1. rhombohedral ordered In₁.₅Ga₀.₅O₃ in R3̄, rhombohedral, Si-on-Ga substitution (site 1 of 2), substituted fraction x = 1/4: DFT-PBEsol (remark: doubtful) ΔE_sub -1.77 eV
2. orthorhombic S₆Se₂VW₃ in Imm2, orthorhombic, neutral Se-on-W antisite (next to 6 S), 24 atoms per supercell: HSE06+D3(BJ) D(E) averaged from about 0.4 eV below to about 0.4 eV above E_F 0.141 states/eV per atom
3. tetragonal neodymium rhodium silicide NdRhSi₃ in I4mm, tetragonal: hybrid DFT (HSE06) net spin moment 0.61 Bohr magnetons per atom
4. tetragonal potassium indium bromide K₄InBr₅ in I4/m, tetragonal, (001) face, 6.5 Å slab: HISS EA 1.07 eV
5. tetragonal IN₃Rb₂ in P4/mbm, tetragonal, (100) face, 12.4 Å slab: HISS theoretical direct gap E_g,dir 5.400 eV
6. β-AsCrO₄, Mg-on-Cr substitution, substituted fraction x = 1/8: DFT (r2SCAN) theoretical maximum gap around the Fermi energy 1.845 eV, theoretical energy gap between occupied and unoccupied states 0.000 eV
7. monoclinic HfNb₂Mo₈ intermetallic in C2/m, monoclinic: TM D(E) averaged from about 0.4 eV below to about 0.4 eV above E_F 0.604 states/eV per atom
8. monoclinic Pb₄SSe₂Te in P2₁/m, monoclinic: PET-OMAD-S (machine-learned potential) compression modulus 47 GPa